First-principles data

At the transition-state theory on RPBE with r2SCAN+rVV10's prefactor level, a single W adatom on Cu(110) (remark: the same calculation in r2SCAN+rVV10 missed its lab check on barriers; the adatom is metastable, as it's lower once it enters or rearranges the surface; functionals disagree on its spin; the prefactor is assumed, and may be tenfold off; only a scale, as the barrier is under 3 kT) shows a rate per path of exchange with a surface atom (25 °C) of 2.6e+11 s⁻¹, a rate per path of exchange with a surface atom (100 °C) of 4.3e+11 s⁻¹, a rate per path of exchange with a surface atom (250 °C) of 7.7e+11 s⁻¹ and a rate per path of exchange with a surface atom (400 °C) of 1.1e+12 s⁻¹.